r²SCAN gives an O atom (bonded to 1 In and 3 Ga; to 3 Ga without the defect; 3.89 Å from the defect) at an O vacancy (charge +2; the missing O was bonded to 1 In, 1 Ga and 1 Zn; nearest metals Ga at 2.0 Å, Zn at 2.3 Å, In at 2.8 Å, Ga at 3.1 Å and Zn at 3.1 Å) in amorphous 1:4:1 indium-gallium-zinc oxide (remark: not checked against measurements; a learned potential made the glass; includes a lasting rearrangement of the glass; without the cell's charged background, about 0.2 eV higher per unit of positive charge; with the core hole its sign may differ) an O 1s binding energy shift without final-state effects, relative to the O average in the defect-free film of 0.07 eV and an initial-state O 1s core-level binding energy shift relative to the same atom in the defect-free structure of 0.10 eV. r2SCAN+rVV10 predicts that the etch step (*Si)SiCl3 + HCl(g) → *SiH + SiCl4(g) (HCl breaking the last Si-Si back bond; once the site has reacted with 2 HCl) on Cl-terminated Si0.5Ge0.5(100)-(2×1) with one Cl per dimer atom (site: Si, initial bonds (Å): Cl 2.04, Cl 2.04, Cl 2.04, Si 2.38, bond broken: 2.38 Å, cell area: 1.22 nm²) (remark: includes the strain of a crowded layer; its k-points omit Γ, so the gap may be too wide; one random arrangement of the alloy) has an energy of the highest occupied state of the initial slab, referenced to vacuum of -6.26 eV and a slab LUMO energy vs. vacuum before the reaction step of -4.59 eV. PBEsol gives an ordered alloy with La on 1 of 16 W sites in W (Im-3m) (neutral W15La cell of symmetry Pm-3m, in tension along [100], other stresses relaxed) (remark: not checked against measurements; earlier instabilities weren't tested) a tensile σ_ideal (first true-stress peak) of 24.3 GPa, an engineering tensile strain at peak stress of 10.9 % and a change in ideal tensile strength relative to the pure host of -18.7 %. harmonic transition-state theory on r2SCAN+rVV10//rev-vdW-DF2 predicts that the reaction Al(CH3CH(CH2)CH3)3* → Al(CH3CH(CH2)CH3)2* + CH3CH(CH2)CH3* on Al-terminated RuAl(100) precovered with 2.5 (Cp) per nm² (supercell area of 1.61 nm²) (remark: the same calculation in rev-vdW-DF2 missed its lab check on clean surfaces' barriers; may be too fast, as any rise to the separated fragments isn't counted) has a log10 of the forward rate constant in s⁻¹ at 200 °C of 1.9, a log10 of the forward rate constant in s⁻¹ at 300 °C of 3.5, a log10 of the forward rate constant in s⁻¹ at 400 °C of 4.7 and a log10 of the reactive sticking coefficient at 300 °C, neglecting site blocking by the layer of -7.4. harmonic transition-state theory on r2SCAN+rVV10//rev-vdW-DF2 gives the reaction HI* + O* → OH* + I* on Si-terminated ZrSi2(021) (axes c < a < b) (remark: the same calculation in rev-vdW-DF2 missed its lab check on barriers) a log10(k_f/s⁻¹) at 200 °C, per site at unit coverages of 9.8, a log10(k_f/s⁻¹) at 300 °C, per site at unit coverages of 10.2, a log10(k_f/s⁻¹) at 400 °C, per site at unit coverages of 10.5 and a log₁₀(k_−1/s⁻¹), reverse step, per site with θ = 1 for each reacting adsorbate, T = 300 °C of -2.8. ωB97X-D3(BJ) gives the product complex of the gas-phase protolysis RhCl2I + HI → RhClI2 + HCl (triplet) a S_rel (298 K, 1 bar, separated reactants as zero) of -133.5 J/(mol K), a Hirshfeld partial charge summed over the first reactant's atoms of 0.01 e and a net unpaired spin population on the atoms from the first reactant of 1.78. G0W0@ωB97X-D3(BJ)//ωB97X-D3(BJ) gives gaseous InCl2(StBu) (name: (tert-butanethiolato)dichloroindium) (remark: not checked against measurements) a BE of occupied level 8 (levels counted from the highest, degeneracies grouped) of 12.8 eV, a BE of occupied level 9 (levels counted from the highest, degeneracies grouped) of 13.7 eV, a BE of occupied level 10 (levels counted from the highest, degeneracies grouped) of 14.3 eV, a BE of occupied level 11 (levels counted from the highest, degeneracies grouped) of 14.6 eV, a BE of occupied level 12 (levels counted from the highest, degeneracies grouped) of 15.9 eV and a BE of occupied level 13 (levels counted from the highest, degeneracies grouped) of 18.3 eV. r2SCAN+rVV10 gives the etch step NF3(g) → 2 F (each on 1 Sn) + NF (on 1 O) (NF3 breaking its N-F bond) on adsorbate-free rutile SnO2(110) (cell area 1.29 nm²) (remark: not checked against measurements; sensitive to the slab's thickness) a ΔE‡ relative to the adsorbed reactants of 0.09 eV, a TS energy relative to isolated reactants of -0.42 eV, an E_a,rev of 3.23 eV and a ΔE‡_overall (maximum of E_j − E_i with state j after state i) of 0.09 eV. HSE06 predicts that diffusion of interstitial Hf in zinc blende BAs (path: the lowest for long-range travel, charge 0) (remark: not checked against measurements) has a migration barrier of 2.27 eV, a volume of migration, defined as +∂E_m/∂p of 7.2 Å3, a lowest slope of migration energy vs. tensile biaxial strain in the (001) plane among hop orientations of -162 meV/%, a highest slope of migration energy vs. tensile biaxial strain in the (001) plane among hop orientations of 3 meV/%, a minimum strain derivative of the migration barrier over orientations, uniaxial stress along [110] (tensile strain positive) of -139 meV/% and a max. dE_m/dε over orientations (uniaxial stress ∥ [110], tensile ε > 0) of 36 meV/%. rev-vdW-DF2 gives AlH3(N(CH3)3) on Ni2Al3(10-11) terminated by aluminum a shortest Al(adsorbate)–Al(surface) bond length of 2.64 Å, a d(Al_ads–Ni_surf), shortest of 2.75 Å, a d(H_ads–Al_surf), shortest of 1.74 Å, a d(Al–N) in the adsorbate of 2.08 Å, a maximum C-N bond length within the adsorbate of 1.49 Å and a maximum Al-H bond length within the adsorbate of 1.80 Å. collision-limit rate theory on PBE0-D3(BJ)//ωB97X-D3(BJ) predicts that the gas-phase formation of RhF3 and HCl from RhClF2 and HF by protonolysis (remark: the same calculation in ωB97M-V missed its lab check on rates; no saddle was found, and the real rate may be far lower) has a log10 k_∞ at 100 °C (upper limit, k_∞ in cm³ molecule⁻¹ s⁻¹) of -21.6, a log10 k_∞ at 200 °C (upper limit, k_∞ in cm³ molecule⁻¹ s⁻¹) of -19.0, a log10 k_∞ at 300 °C (upper limit, k_∞ in cm³ molecule⁻¹ s⁻¹) of -17.2 and a log10 k_∞ at 400 °C (upper limit, k_∞ in cm³ molecule⁻¹ s⁻¹) of -16.0. r2SCAN+rVV10 gives a Cl atom (in CH3AlCl; bonded to Al) of reacted AlMe2Cl (split into CH3AlCl (on O) and C2H6 (with CH3 from the slab, with no bond to the surface)) on α-cristobalite SiO2(101) with 4.9 OCH3 per nm² (coverage 0.61 per nm²) (remark: other products may be lower) a bond distance R(Cl–Al) of 2.15 Å and a height above the topmost non-hydrogen atom of the adsorbate-free surface of 0.9 Å. HISS gives a Si vacancy with added H near the interface of HfO2/SiO2 on Si0.75Ge0.25(001) strained to Si (3.1 Å into Si0.75Ge0.25 from interface 1 (top (001) face of Si0.75Ge0.25, in contact with SiO2)) (remark: one site in one model; not checked against measurements) a detachment energy of hydrogen as a free atom, with the charge state staying at +1 of 3.45 eV, a detachment energy of hydrogen as a free atom, with the charge state staying at 0 of 3.57 eV and a H BE w.r.t. isolated atom (Fermi level at Si0.75Ge0.25 VB maximum, positive = bound) of 3.46 eV. LAK with a full core hole on r2SCAN geometries gives an O atom (neighbours Ga at 1.82 Å (which has 4 O), Ga at 1.89 Å (5 O), Zn at 1.97 Å (5 O)) in amorphous 1:3:2 indium-gallium-zinc oxide (pristine structure from quench run 6, 1 eV line broadening, absolute energy scale set by the measured peak of ZnO) (remark: not checked against measurements; a learned potential made the glass) a maximum cross-section σ_max of the 1st of 3 O K-edge absorption peaks of 1.25 Mb, an absolute height of the 2nd of 3 peaks in the oxygen K-edge absorption spectrum of 0.49 Mb and a σ_abs at the 3rd of 3 O K-edge peaks of 0.60 Mb. HSE06 on r2SCAN geometries gives an O atom (bonded to 1 In and 3 Zn; 2.67 Å from the defect) (the higher in coupling of 2 such) at an O vacancy with one H 4.2 Å away (charge -1; as H on metal; the missing O was bonded to 4 Zn; the metals nearest to the vacant site are Zn at 1.5 Å, Zn at 1.7 Å, In at 2.1 Å, Zn at 2.7 Å and Zn at 3.3 Å) in amorphous 1:1:4 indium-gallium-zinc oxide (remark: such values missed their lab check; a learned potential made the glass; it may ionize in a larger cell; metals trap two of the electrons, and in HSE06 such forms are almost never as stable as charge +1) a ¹⁷O quadrupolar coupling constant C_Q of 2.73 MHz. a mean-field microkinetic model on optB88-vdW//rev-vdW-DF2 (worse than guessing on published processes) gives thermal ALD of Rh on Rh(111) from Rh(cod)Cp, then O2, then H2 (doses: 10 Pa for 2 s then 100 Pa for 10 s then 100 Pa for 10 s, with 5 s purges, cod: 1,5-cyclooctadiene) (remark: this model missed its lab check; the model has no sink for the precursor's carbon, so any that stays limits growth; no growth of Rh; that may be false, as this functional puts deposition too far uphill) a net Rh loading per cycle at T = 100 °C of 0.0099 atoms/nm². r²SCAN predicts that an O atom (bonded to 2 In and 1 Ga; 3.78 Å from the defect) at interstitial H (charge +1; as a hydroxyl; nearest metals Ga at 2.4 Å, In at 2.6 Å, Ga at 3.1 Å, Ga at 3.2 Å and In at 3.2 Å) in In-Ga-O in the amorphous phase (In:Ga at. ratio 1:2) (remark: not checked against measurements; a learned potential made the glass; includes a lasting rearrangement of the glass; without the cell's charged background, about 0.2 eV higher per unit of positive charge; with the core hole its sign may differ) has an O 1s binding energy shift without final-state effects, relative to the O average in the defect-free film of -0.08 eV and an initial-state O 1s core-level binding energy shift relative to the same atom in the defect-free structure of 0.16 eV. r²SCAN predicts that one fluorine atom introduced into the amorphous Ti42Si8N50 structure (in one cell, at the highest saddle of the easiest endless path, with nearby atoms Ti 2.01, Ti 2.03, Ti 2.07, N 2.30, Ti 2.49 Å away, without zero-point energy) (remark: not checked against measurements; a most stable site has a host atom moved to another place, and a lower one may have been missed; for H in metallic glasses such barriers are mostly above the measured ones; a learned potential made the glass) has an E_a,diff of 2.66 eV. G0W0@ωB97X-D3(BJ)//ωB97X-D3(BJ) predicts that gaseous Co(MeCp)2 (name: bis(methylcyclopentadienyl)cobalt) (remark: not checked against measurements) has a BE of occupied level 19 (levels counted from the highest, degeneracies grouped) of 13.2 eV, a BE of occupied level 20 (levels counted from the highest, degeneracies grouped) of 13.4 eV, a BE of occupied level 21 (levels counted from the highest, degeneracies grouped) of 13.6 eV, a BE of occupied level 22 (levels counted from the highest, degeneracies grouped) of 13.8 eV, a BE of occupied level 23 (levels counted from the highest, degeneracies grouped) of 14.2 eV and a BE of occupied level 24 (levels counted from the highest, degeneracies grouped) of 14.2 eV. r2SCAN+rVV10 predicts that the etch step HCl(g) → Cl (on 1 Ga) + H (on 1 O) (HCl splitting its H-Cl bond, starting over Ga and O) on fluorinated β-Ga2O3(010), with 2.9 terminal F and 8.7 bridging F per nm² (1.37 nm² cell) (remark: the surface is metastable, as it has a lower form) has an energy of the highest occupied state of the initial slab, referenced to vacuum of -8.95 eV, a slab LUMO energy vs. vacuum before the reaction step of -5.68 eV and an outward dipole moment of the cell at the TS relative to the unreacted surface of 0.07 e Å. r²SCAN gives interstitial S in Ni2Si (Pnma) (another low site, S next to 5 Ni and 2 Si, 1.54 Å from the nearest ideal Si site) (remark: not checked against measurements; the small cell strains the interstitial, raising its energy) a relative energy E_rel with respect to the site most favoured by r2SCAN (S with 4 Ni and 2 Si neighbours, no zero-point correction) of 0.08 eV. PBE0-D4//rev-vdW-DF2 predicts that solid Cr(C9H12O3)(CO)3 (C9H12O3 has SMILES COc1cc(OC)cc(OC)c1) (2 formula units per primitive cell of the R3c molecular crystal) (remark: the same calculation in rev-vdW-DF2 missed its lab check on differences between like compounds; melting and decomposition are ignored; this method overstates metal-organics' vapor pressures, on average over tenfold) has a base-10 logarithm of the vapor pressure in Pa at 25 °C of -3.1, a base-10 logarithm of the vapor pressure in Pa at 125 °C of 1.9, a base-10 logarithm of the vapor pressure in Pa at 175 °C of 3.5, a base-10 logarithm of the vapor pressure in Pa at 225 °C of 4.9 and a temperature giving 1 Torr saturation vapor pressure over the solid of 404 K. RPBE at r2SCAN's lattice gives a N dopant on an O site next to a Ga dopant on an Al site (N_O–Ga_Al) in sapphire (Al2O3) (C1 geometry, q = -1) a mean N–Al distance (defect N to 2 Al neighbours) of 1.849 Å. HSE06 at r2SCAN's lattice gives C on O's site next to Nb on Zr's site in monoclinic ZrO2 (P21/c) (charge +3, at a 3-fold site of O, C1 symmetry, local vibrational mode: the only one) (remark: its lab check passed, but had no case like this) a harmonic vibrational wavenumber of 963 cm^-1.